## Y$_{3}$Ag$_{3}$Ga$_{8}$ intermetallic (space group Immm, #71), r2SCAN-relaxed structure, a < b < c
r²SCAN+SOC + Boltzmann transport with a constant relaxation time results
remark: the same calculation in r2SCAN missed its lab check on Hall coefficients for a constant mean free path
ordinary Hall coefficient R$_{0}$ at 295 K in a weak field parallel to a (negative for electron-like carriers): -15.2 ×10⁻¹⁰ m³/C
low-field ordinary Hall constant at 295 K for a field applied along the b direction (positive if hole-like): -5.90 ×10⁻¹⁰ m³/C
low-field ordinary R$_{H}$ (295 K, H ∥ c): -15.1 ×10⁻¹⁰ m³/C
orientationally averaged weak-field ordinary Hall coefficient at 295 K: -12.0 ×10⁻¹⁰ m³/C

## decomposition of adsorbed CH$_{3}$C to adsorbed CH$_{3}$ and adsorbed atomic carbon on the Rh(111) surface
harmonic transition-state theory on rev-vdW-DF2 results
remark: this method missed its lab check on barriers
log10 of the forward rate constant in s⁻¹ at 200 °C: -4.1
log10 of the forward rate constant in s⁻¹ at 300 °C: -1.0
log10 of the forward rate constant in s⁻¹ at 400 °C: 1.1
log10 of the reverse rate coefficient in s⁻¹ per surface site at 300 °C, for unit coverages of the reacting species: 6.0

## zinc-blende SiGe (space group F-43m), interstitial H next to interstitial O, an ordered alloy, charge -1, Cs symmetry, local vibrational mode: the 6th highest of 8, mostly of atoms other than the defect's H and O
r²SCAN results
kinetic energy distribution (KED) fraction for one silicon atom 1.60 Å from the defect's hydrogen: 0.73
fraction of the mode's kinetic energy on a nearby Ge atom (larger contribution of 2 such atoms): 0.09
fraction of the mode's kinetic energy on a nearby Ge atom (smaller contribution of 2 such atoms): 0.09

## HfO$_{2}$:(Gd,Nb) in the polar Pca2₁ phase, on 12.5% and 12.5% of cation sites respectively, unstressed, one Hf$_{24}$Gd$_{4}$Nb$_{4}$O$_{64}$ special quasi-random structure, single-domain, long axis labelled 1, positive 3 along the polarization relative to the fluorite parent phase
HSE06 results
remark: not checked against measurements
elastic stiffness C$_{44}$: 86 GPa
elastic stiffness C$_{55}$: 65 GPa
elastic stiffness C$_{66}$: 112 GPa

## an extra Sb atom in amorphous SiO2, charge +3, Fermi level at mid-gap, mean over cells' lowest sites
DD-PBE0 on r²SCAN geometries results
remark: not checked against measurements; a learned potential made the glass
solution energy with a gas-phase Sb atom as reference: 3.69 eV

## beta-Si$_{3}$N$_{4}$, B$_\text{Si}$, charge state -1, free-carrier scattering neglected, defect concentration 1 × 10²⁰ cm⁻³
PBEsol (partly with r²SCAN force constants) + T-matrix and Boltzmann transport results
remark: the same calculation in r2SCAN missed its lab check on dopants that give free carriers; the defect's scattering is probably a little low; this method makes the pure crystal's conductivity far too high
mean inverse phonon lifetime at 2 THz from defect-induced force-constant changes alone: 0.063 ns⁻¹
mean inverse phonon lifetime at 3 THz from defect-induced force-constant changes alone: 0.50 ns⁻¹
mean inverse phonon lifetime at 4 THz from defect-induced force-constant changes alone: 0.78 ns⁻¹
mean inverse phonon lifetime at 6 THz from defect-induced force-constant changes alone: 5.1 ns⁻¹
mean inverse phonon lifetime at 8 THz from defect-induced force-constant changes alone: 22 ns⁻¹
mean inverse phonon lifetime at 12 THz from defect-induced force-constant changes alone: 45 ns⁻¹

## amorphous InGaZnO_x (In/Ga/Zn molar ratio 2/1/1), O atom (bonded to 1 In and 2 Ga; 1.80 Å from the defect) at interstitial H (charge +1; as a hydroxyl; nearest metals In at 2.6 Å, Ga at 2.6 Å, In at 2.6 Å, Ga at 2.6 Å and In at 2.9 Å)
r²SCAN results
remark: not checked against measurements; a learned potential made the glass; includes a lasting rearrangement of the glass; without the cell's charged background, about 0.2 eV higher per unit of positive charge; with the core hole its sign may differ
initial-state O 1s core-level binding energy shift relative to the O average in the defect-free film: -0.06 eV
O 1s BE shift (initial state only, same atom, defective minus pristine): -0.25 eV

## diffusion of the pair of substitutional Ge and a vacancy on Si sites along the Σ5 (001) twist grain boundary in diamond-cubic Si, in the 0 charge state
PBEsol results
remark: not checked against measurements; a lower path may exist
activation energy for migration along [$\bar{1}$30]: 1.95 eV

## Zr_Al at the 180° (10$\bar{1}$0) domain wall in wurtzite AlN, zigzag inversion domain boundary (IDB*), charge state q = +1, one defect per 93 Å² of wall, planar wall motion
PBEsol on r²SCAN+rVV10 geometries results
remark: not checked against measurements
domain-wall propagation barrier in the absence of the defect, at equal wall area: 2.868 eV

## rutile TiO$_{2}$ with 2 Ti replaced by Al and 1 oxygen vacancy in a supercell of 8 formula units, lowest-energy configuration found, (101) film strained 50% of the way to the MoO$_{2}$ lattice, space group P1, ideal rutile axes
PBEsol results
remark: not checked against measurements; the cell is polar, so this may be a frozen ferroelectric's response; undoped rutile TiO2 comes out much too soft; includes local shifts around the defects
ionic polarization calculated from formal charges: 17.1 μC/cm2

## amorphous ternary oxide containing indium and zinc in a mole ratio of 1 to 1, O atom (bonded to 3 In at 2.05 to 2.20 Å), quenched structure 2, no defects
LAK on r²SCAN geometries results
remark: such values missed their lab check; a learned potential made the glass
¹⁷O C_Q: 3.64 MHz

## bare Cu(111) surface, reaction hexyne → C6H9* + H* (by C-H scission; hexyne = 3-hexyne), cell footprint 0.88 nm²
rev-vdW-DF2//r²SCAN+rVV10 results
remark: r2SCAN+rVV10 missed its lab check on barriers
E$_{a}$ from the adsorbed state: 1.21 eV
transition-state energy relative to the separated reactants: -0.20 eV

## dissociation of adsorbed CH$_{3}$CCHC(CH$_{2}$)O to adsorbed CH$_{3}$CCHCCH$_{2}$ and O on Sc/Si-terminated ScSi(010) (unit cell with c < a < b)
RPBE//rev-vdW-DF2 results
activation energy (E$_{a}$) relative to the adsorbed reactant state: 1.14 eV

## hydroxylated m-ZrO$_{2}$($\bar{1}$11), bridging OH coverage 4.5 nm⁻², reaction O-H* + HfCp(NMe2)3 → O-Hf(C5H5)(NMe2)2* + HNMe2 (HfCp(NMe2)3 = (cyclopentadienyl)tris(dimethylamido)hafnium), A = 1.33 nm², P = 10 Pa
transition-state theory on rev-vdW-DF2//r²SCAN+rVV10 results
remark: this method missed its lab check on sticking probabilities; a lower, reacted state exists
log10 k$_{r}$ (reverse reaction, k$_{r}$ in s⁻¹) at 250 °C: -10.7
log10 γ (γ = reaction probability per collision) at 250 °C: -2.4

## one Ta atom on a substrate-free 1T-TiS$_{2}$ single layer with an isolated S vacancy in the upper atomic plane of S
r²SCAN+rVV10 results
remark: this method missed its lab check; the atom pulls one of the sheet's from its place
adsorption energy at the most stable site, relative to the isolated atom (positive = bound): 6.94 eV
saddle-point energy for permeation relative to the free atom: -5.17 eV
energy at the most stable site relative to bulk Ta: 1.37 eV
energy relative to bulk Ta at the transition state for passing through: 3.14 eV
lowest-energy-site energy with respect to an adatom on the pristine monolayer: -0.43 eV
energy relative to an adatom on the pristine sheet at the transition state for passing through: 1.34 eV

## amorphous InGaZnO_x (In/Ga/Zn molar ratio 5/1/3), O atom (bonded to 4 In at 2.15 to 2.35 Å), quenched structure 1, no defects
r²SCAN with semicore states results
remark: such values missed their lab check; a learned potential made the glass
¹⁷O C_Q: 2.39 MHz